Q: What does r²SCAN+rVV10 give for the reaction Al(CO)2* + 3 F* → AlF3(CO)2(g) at the added Al atom (originally bonded to 5 F) on α-AlF₃(01-12) with an added AlF₃ monomer (1.92 nm² surface cell) (remark: not checked against measurements; a state may be metastable)?
A: The desorption energy of the volatile etch product is 2.52 eV.

Task: estimate the r²SCAN+rVV10 result for SiH(NMe2)3 adsorbed on bare monoclinic ZrO2(-111) (adsorbed without dissociation, 0.75/nm²).
Answer: net Bader charge of the adsorbate 0.21 e and adsorption-induced vacuum level shift -0.42 eV

Task: estimate the r²SCAN+rVV10//rev-vdW-DF2 result for AlHF(a) → AlH(a) + F(a) on the Mo(110) facet (remark: the same calculation in rev-vdW-DF2 missed its lab check).
Answer: forward activation barrier from the adsorbed reactant 1.13 eV

Q: What does HISS give for a substitutional Sr impurity at the Hf site in baddeleyite-type HfO₂ (total magnetization (μB): 2 for q = +2, 1 for q = +1, metastable minimum for q = +2) (remark: the host also self-traps holes; such values missed their lab check)?
A: The vertical excitation energy from the VBM to the defect level, initial charge state +2 is 2.28 eV.

Q: What does r2SCAN meta-GGA give for a Ga atom (neighbours O at 1.83, 1.85, 1.87 and 1.89 Å; nearest metal Ga at 3.07 Å; 4.64 Å from the defect) at an O vacancy (charge +1; the missing O was bonded to 3 Ga; nearest metals Ga at 1.8 Å, Ga at 1.9 Å, Ga at 2.5 Å, Zn at 3.1 Å and Ga at 3.4 Å) in amorphous Ga-Zn-O with Ga:Zn = 5:1 (remark: a learned potential made the glass; this form is never the stable one in HSE06)?
A: The s-like net spin within the atom's PAW radius is 0.003 electrons, the l = 1 projected spin population in the atom's PAW augmentation sphere is 0.004 electrons and the atomic d spin population ρd within the PAW radius is 0.001 electrons.

Q: What does r²SCAN-D4//ωB97X-D3(BJ) give for the ionizing electron–FeCl(CO)₄ collision producing FeCl(CO)₃ + CO⁺ + 2e in the gas phase (remark: not checked against measurements; a ground state's spin is unsure)?
A: The thermochemical threshold at 0 K is 15.13 eV.

Q: What does PBE0-D3(BJ)//ωB97X-D3(BJ) give for the appearance of Fe⁺ from gas-phase FeH under electron impact (co-products: H + 2 e⁻) (remark: not checked against measurements; a ground state's spin is unsure)?
A: The thermochemical threshold at 0 K is 9.67 eV.

Q: What does r²SCAN+rVV10 give for silanol-terminated alpha-cristobalite SiO₂ (101) surface (4.9 single OH/nm²) after a HCl uptake of 3.7 molecules/nm² (1.63 nm² surface cell)?
A: The N_broken (back bonds, per cell) is 0.0.

Task: estimate the r²SCAN+SOC + Boltzmann transport with a constant mean free path result for tetragonal NbRu (r²SCAN geometry) (remark: not checked against measurements; the lattice has imaginary phonons at 295 K in one or more functionals).
Answer: orbital contribution to the transverse MR ratio (3-axis avg., B·λ = 100 T·nm) 0.40 %, orbital contribution to the transverse MR ratio (3-axis avg., B·λ = 1000 T·nm) 19 %, three-axis-averaged longitudinal orbital magnetoresistance at Bλ = 100 T·nm 0.19 % and three-axis-averaged longitudinal orbital magnetoresistance at Bλ = 1000 T·nm 7.3 %

Task: estimate the transition-state theory on optB88-vdW//r²SCAN+rVV10 result for the reaction Mo(CO)6 → Mo(CO)5* + CO at a full inhibitor layer of butyl(dimethylamino)dimethylsilane (bound by SiMe2(nBu)(NMe2) + H* → SiC6H15* + C2H7N; 2.7 per nm²), less one molecule per cell, on amorphous Al₂O₃ surface bearing 7.2 OH groups per nm² (at a gas pressure of 10 Pa, in a 1.11 nm² simulation cell) (remark: not checked against measurements; one patch of a glass that a learned potential made; the reference layer relaxed to a lower form; the slab has a lower form; with estimated vibrations).
Answer: log10(r_net / s⁻¹) per site at 150 °C, competing reactions neglected -13.7, log10(r_net / s⁻¹) per site at 250 °C, competing reactions neglected -11.2 and log10(r_net / s⁻¹) per site at 350 °C, competing reactions neglected -9.4

Q: What does optB88-vdW//rev-vdW-DF2 give for the reaction Co(CO)* → Co* + CO* on Al/Co-terminated CoAl(110) (remark: this method puts whole depositions too far uphill; the program warned about an electronic state)?
A: The surface reaction energy ΔE, each adsorbate in its own cell is -0.53 eV.

Q: What does ωB97M-V/SMD//B3LYP-D4 with 12 explicit outer waters and a learned potential's vibrations give for the aqueous conversion of [Bi(HO2)(OH)(H2O)3]⁺ (square pyramidal, singlet, ligand bound by 1 O, protonated at O) to [Bi(HO2)(OH)(H2O)5]⁺ (pentagonal bipyramidal, singlet, ligand bound by 1 O, protonated at O) (balanced by liquid water; ligand, in any protonation state: peroxide) (remark: not checked against measurements; unsure by about 10 kJ/mol)?
A: The standard Gibbs free energy change at 25 °C is 4.0 kJ/mol.

Q: What does ωB97X-D3(BJ) give for the reactant complex (RC) for the abstraction AlH(CH₃)₂(g) + CH₃(g) → Al(CH₃)₂(g) + CH₄(g) (in the doublet electronic state)?
A: The Al–H separation for the bond that undergoes scission in the reaction is 1.60 angstrom, the Mayer bond order of the reaction's scissile Al–H bond is 0.94, the d(C–H) for the bond formed by the reaction is 3.03 angstrom and the C-H MBO (bond formed on reaction) is 0.00.

Q: What does r²SCAN + Boltzmann transport with a constant relaxation time give for RbHg2 in Imma (r2SCAN structure, axes a < b < c) (remark: this method missed its lab check on Hall coefficients for a constant mean free path)?
A: The ordinary Hall effect (OHE) coefficient in a weak a-axis magnetic field at 295 K (negative for electrons) is -6.14 ×10⁻¹⁰ m³/C, the initial slope dρ_H/dB of the ordinary Hall resistivity for B ∥ b at 295 K (negative if electron-like) is -7.34 ×10⁻¹⁰ m³/C, the weak-field ordinary Hall constant at 295 K for a c-axis field (positive if hole-like) is -3.72 ×10⁻¹⁰ m³/C and the direction-averaged ordinary low-field Hall coefficient RH at 295 K (negative for electrons) is -5.73 ×10⁻¹⁰ m³/C.

Task: estimate the r²SCAN-D4//ωB97X-D3(BJ) result for the gas-phase dissociative ionization e⁻ + CH2(SiCl3)2 → SiCl3CH2⁺ (rearranged) + SiCl3 + 2 e⁻ (parent molecule: bis(trichlorosilyl)methane) (remark: not checked against measurements).
Answer: thermochemical threshold at 0 K 12.31 eV

Q: What does r²SCAN+rVV10 give for orthorhombic antipolar HfO₂ (space group No. 61, Pbca) containing gadolinium on 3.12% and niobium on 3.12% of its cation sites (fully relaxed, single Hf₃₀GdNbO₆₄ SQS)?
A: The mean Gd charge state from Bader partitioning, positive for electron loss is 2.21 e, the mean Hf charge state from Bader partitioning, positive for electron loss is 2.73 e, the mean Nb charge state from Bader partitioning, positive for electron loss is 2.88 e and the mean O charge state from Bader partitioning, positive for electron loss is -1.36 e.

Task: estimate the rev-vdW-DF2 result for the reaction AlH2(CH3O)* → AlH2* + CH3O* on Al-terminated Al3Ta(110).
Answer: aluminum-oxygen distance in the activated complex (bond being broken) 2.34 angstrom, imaginary frequency of the transition state (magnitude, rigid slab) 36 cm^-1, transition-state net Bader charge of the adsorbate -1.11 e and change in forward activation energy on including zero-point energy -0.04 eV

Task: estimate the rev-vdW-DF2 result for the SiBr₃ adsorbate on the Si termination of HfSi(210) (axis convention b < c < a) (remark: this method missed its lab check).
Answer: formation energy taking HBr(g), SiH₄(g) and H₂(g) as reference states -4.52 eV

Task: estimate the ωB97M-V//ωB97X-D3(BJ) result for the gas-phase dissociation HfCl(OMe)2⁻ → HfCl(OMe) + OCH3⁻ (remark: not checked against measurements; the spin-orbit correction may lower a closed shell slightly too much).
Answer: 0 K dissociation energy 4.05 eV

Q: What does r²SCAN+rVV10 give for a 2-atom Ir cluster on bare bixbyite In2O3(111) (lowest form found, including any reaction with the surface) (remark: it reacts with the surface, and a lower structure may well be missing)?
A: The minimum Ir–Ir distance within the cluster is 2.31 angstrom, the minimum distance to surface O atoms is 1.82 angstrom, the Bader charge transfer from the cluster to the support (positive when the cluster loses electrons) is 0.07 e, the μ_spin(cluster), Hirshfeld is 0.0 μ_B and the cluster–substrate binding energy excluding the relaxation of the detached cluster (positive = bound) is 6.05 eV.

Q: What does r2SCAN meta-GGA give for an O atom (bonded to 4 In; 3.16 Å from the defect) at an O vacancy (charge +2; the missing O was bonded to 4 In; nearest metals In at 2.0 Å, In at 2.1 Å, In at 2.3 Å, In at 2.6 Å and In at 3.4 Å) in amorphous In-Zn-O with In:Zn = 2:1 (remark: such values missed their lab check; a learned potential made the glass)?
A: The ¹⁷O NMR quadrupolar coupling parameter C_Q is -2.16 MHz and the quadrupolar asymmetry parameter ηQ is 0.54.

Task: estimate the PBE0-D3(BJ)/SMD//B3LYP-D4 result for the aqueous Si(OH)₃-GeH₃ + HF₂⁻ reaction (Si–Ge cleavage, SiGe cluster model) (3 additional explicit water molecules, 1 M etchant, associative mechanism) (remark: this method missed its lab check).
Answer: ΔG(separated reactants → reactant complex) at 25 °C 8.3 kJ/mol, Gibbs free energy of the first transition state (Si-F bond formation and H transfer) relative to the separated reactants at 25 °C 47.5 kJ/mol, ΔG(INT1, adduct) at 25 °C relative to separated reactants 34.3 kJ/mol, ΔG(separated reactants → TS2) for Si–Ge bond cleavage with transfer of hydrogen at 25 °C 44.3 kJ/mol, second-intermediate free energy referenced to the free reactants (bond broken, entering group bonded to the centre, 25 °C) 17.7 kJ/mol and relative free energy of the product complex (PC) at 25 °C, with the sum of the isolated reactants set to zero -84.0 kJ/mol

Task: estimate the r²SCAN + transition-state theory with an assumed prefactor result for a Si self-interstitial in Mo₃Si in Pm-3n (remark: this method missed its lab check on diffusion in compounds; its lowest form is Si on Mo's site plus Mo interstitial; a lower path may exist; the path's top is no true saddle, so the barrier is a little low).
Answer: log10 of the defect diffusion coefficient in cm²/s at 300 °C -6.9

Q: What does r²SCAN+rVV10 give for 3-atom gold cluster on the (111) surface of silicon, each top Si atom capped by one H (lowest-energy configuration found, surface reaction allowed) (remark: it reacts with the surface, and a lower structure may well be missing)?
A: The minimum Au–Au distance within the cluster is 2.64 angstrom, the minimum distance to surface H atoms is 1.71 angstrom, the μ_spin(cluster), Hirshfeld is 0.4 μ_B and the cluster–substrate binding energy excluding the relaxation of the detached cluster (positive = bound) is 4.08 eV.